First-principles data

δ1-MoN, -1% (10-10) biaxial strain | PBEsol | lattice parameter c 2.797 Å | volumetric mass density 9.346 g cm⁻³ | average distance from each atom to its closest neighbor 2.151 Å | min. N–1NN distance 2.151 Å | maximum first-shell bond length around nitrogen 2.163 Å | out-of-plane strain normal to (10-10) 0.695 % [experiment: unstrained MoN (Bh, P-6m2): a = 2.87, c = 2.81 Å; unstrained MoN (hexagonal): density 9.2 g/cm³ (298 K)]
Zr2TaNb2N5 (Imm2), +3% uniaxial strain along [100], other dimensions held | SevenNet-l3i5 (machine-learned potential) | E_strained − E_unstrained 11.65 meV per atom | uniaxial stress (tension positive) 10.67 GPa